We ran r2SCAN+U on CuZnVO4 (copper zinc vanadium oxide) in Imma, No. 74 and found that its r2SCAN+U BTE phonon MFP at 50% thermal conductivity accumulation at 300 K is 73.4 nm and its four-phonon contribution to the total scattering rate of heat-carrying phonons at 300 K (BTE, r2SCAN+U) is 8.5 %.

We ran DFT-r2SCAN on intermetallic Pd3CuIn4 in Im-3m, No. 229 and found that its V/N is 17.2 Å³ per atom.

We ran DFT-r2SCAN on SrCa2O3 (strontium calcium oxide) in P-3m1, No. 164 and found that its a-axis lattice thermal conductivity at 300 K (r2SCAN, phonon BTE) is 9.52 W/(m K), its component of the lattice thermal conductivity tensor along b at 300 K (DFT-r2SCAN, BTE) is 9.52 W/(m K), its lattice thermal conductivity κL in the c direction at 300 K from the phonon BTE with the r2SCAN functional is 8.27 W/(m K), its thermal-conductivity-weighted median phonon mean free path at 300 K from r2SCAN BTE calculations is 31.7 nm, its r2SCAN-BTE orientationally averaged lattice thermal conductivity at 300 K in the isotopically pure limit is 9.19 W/(m K) and its relative weight of four-phonon processes in the scattering of heat-conducting phonons at 300 K (r2SCAN Boltzmann transport) is 6.5 %.

When Sn6I5Cl7 in Pmn21 (carriers: electrons) is calculated with DFT-HSE06, the minimum direct CB1–CB2 splitting near the CBM (HSE06, up to 5 eV) is 0.00 eV and the HSE06-calculated limited DOS effective mass of electrons is 1.36 m_0.

We ran DFT-r2SCAN on ScCoB4 (scandium cobalt boride) in Cmmm, No. 65 and found that its heat of formation is -0.65 eV atom⁻¹.

When the (111) surface of Li7MgCu4Ge4 (lithium magnesium copper germanide) in P-43m, No. 215 is calculated with DFT-PBEsol, the surface energy γ is 0.89 J m⁻².

We ran DFT-HSE06 on Li5Ni4AlTi2O12 in C2 and found that its calculated direct band gap is 4.27 eV.

We ran DFT-HSE06 on Bi6 Ge17 Mg49 Sb4 in F-43m, No. 216 and found that its calculated direct band gap is 0.86 eV, its calculated Eg (with SOC) is 0.39 eV, its mass per unit volume is 3.74 g/cm^3 and its E_hull (compound itself excluded from the hull) is 41 meV/atom.

We ran DFT-r2SCAN on BiIn2GaO5 in P-6m2 and found that its heat of formation is -1.70 eV atom⁻¹.

When As3 Hg2 P1 in P21, No. 4 (temperature: 600, bands: hse06, carriers: holes, doping: 19) is calculated with strained cells' levels (r2SCAN, without spin-orbit coupling), the valence-band deformation potential is 1.8 eV.

We ran DFT-r2SCAN on MgCu4P2 (magnesium copper phosphide) in R-3m, No. 166 and found that its net magnetic moment μ is 0.00 μB per atom.

We ran r2SCAN+rVV10 on S2 Sc3 Se2 in C2/m, No. 12 and found that its V/N is 21.4 Å³ per atom.

We ran DFT-r2SCAN on CoIr2Se4 (cobalt iridium selenide) in Fd-3m, No. 227 and found that its elastic shear modulus is 45 GPa and its modulus of elasticity is 117 GPa.

We ran DFT-r2SCAN on AlGePN4 in I212121 and found that its elastic shear modulus is 124 GPa and its modulus of elasticity is 316 GPa.

When B6 O18 Ra7 Th1 in R-3, No. 148 is calculated with DFT-HSE06, the calculated direct band gap is 5.36 eV and the calculated Eg (with SOC) is 5.26 eV.

When Ge1 Mn1 O5 Ti1 in P-1, No. 2 is calculated with r2SCAN+U, the mass per unit volume is 4.38 g/cm^3 and the E_hull (compound itself excluded from the hull) is 29 meV/atom.

When ScVB4 in P6/mmm is calculated with DFT-r2SCAN, the V/N is 8.8 Å³ per atom.

When CrZr6I12 (chromium zirconium iodide) in R-3, No. 148 is calculated with DFT-HSE06, the calculated direct band gap is 1.66 eV.

We ran DFT-r2SCAN on Ge9 Si1 in Cmcm, No. 63 and found that its net magnetic moment μ is 0.00 μB per atom.

We ran r2SCANh on Lu3 Na1 O12 Rb4 Ta2 in P21212, No. 18 and found that its calculated direct band gap is 5.02 eV, its mass per unit volume is 6.55 g/cm^3 and its E_hull (compound itself excluded from the hull) is 37 meV/atom.

We ran r2SCAN+U on ZnNiMn2O6 (zinc nickel manganese oxide) in R3, No. 146 and found that its elastic shear modulus is 88 GPa and its modulus of elasticity is 230 GPa.

We ran DFT-r2SCAN on Ni2GeSi in P21/m and found that its r2SCAN resistivity of a square wire of width 8 nm at 300 K, including any spin-orbit correction is 18.5 μΩ·cm, its electron transport relaxation time τtr at 300 K (Drude model, r2SCAN, incl. any SOC correction) is 17.1 fs, its phonon-limited resistivity at 77 K from the Ziman formula (r2SCAN, including any spin-orbit correction) is 1.36 μΩ·cm, its ωp (r2SCAN + SOC correction, if any) is 5.27 eV, its d ln ρe-ph/dT at T = 300 K (r2SCAN, SOC-corrected where applicable) is 0.377 % per K and its ρ_max/ρ_min over crystal directions is 1.17.

We ran DFT-HSE06 on anatase TiO2 in I41/amd and found that its high-frequency relative permittivity is 5.29, its wavenumber of the lowest optical phonon at the Γ point is 137 cm-1 and its highest Γ-point phonon frequency including LO–TO splitting is 883 cm-1. Measurements on TiO2 (I41/amd) find an electronic permittivity of 6.25 (anatase, at 600 nm).

When CuGe2P3 in Cc (temperature: 300) is calculated with derived from AMSET without the carriers' screening of phonons (r2SCAN's bands fitted to HSE06's, with spin-orbit coupling), and from the phonons' Boltzmann equation (r2SCAN), the maximum n-type thermoelectric figure of merit at 600 K (κL scaled from 300 K) is 0.14.

We ran r2SCANh, of the electrons alone, at long wavelengths on Li2TiMoO6 in R3 and found that its birefringence Δn is 0.416 and its refractive index (RI) is 2.071.

We ran r2SCAN+rVV10 on Hf3ZrBe2Ge2Te2 in P-6m2 and found that its mass per unit volume is 9.55 g/cm^3, its E_hull (compound itself excluded from the hull) is 23 meV/atom, its crystal binding energy relative to isolated atoms is 5.45 eV atom⁻¹ and its DOS at the Fermi level is 0.11 per eV per atom.

When La3Cu3BiAs3 (lanthanum copper bismuth arsenide) in R3c, No. 161 is calculated with DFT-r2SCAN, the elastic shear modulus is 43 GPa and the modulus of elasticity is 108 GPa.

When Be3 O13 Si3 Zn4 in P-43n, No. 218 is calculated with DFT-HSE06, the calculated direct band gap is 5.16 eV.

We ran r2SCAN+rVV10 on Mg3Nb6O11 (magnesium niobium oxide) in P-3m1, No. 164 and found that its net magnetic moment μ is 0.00 μB per atom.

When Co3Be4B2 in P-62m (spin-orbit: if heavy) is calculated with isotropic Eliashberg theory in r2SCAN, the isotropic Eliashberg Tc (r2SCAN, SOC-corrected where applicable) is 0.0 K.

When NaAgSb2 in Pna21 is calculated with DFT-HSE06, the heat of formation is -0.22 eV atom⁻¹.

When intermetallic HfNb in Imma, No. 74 (spin-orbit: if heavy) is calculated with Eliashberg theory (on r2SCAN's linear response, with PBEsol's spin-orbit correction), the isotropic Migdal–Eliashberg critical temperature is 12.8 K, the anisotropic Eliashberg Tc (r2SCAN, with any spin-orbit correction) is 13.2 K, the EPC constant λ is 1.42, the logarithmic moment ω_log of the Eliashberg spectral function at the r2SCAN level, after any spin-orbit correction is 10.7 meV, the r2SCAN electronic specific heat coefficient γ, including any spin-orbit correction is 15.56 mJ/(mol K²) and the intrinsic London penetration depth from r²SCAN, with any correction for spin-orbit coupling is 67 nm. When Nb0.5Hf0.5 (alloy, β (bcc), Im-3m) is measured, the superconducting temperature is 7.2 K (cold worked 99.8%).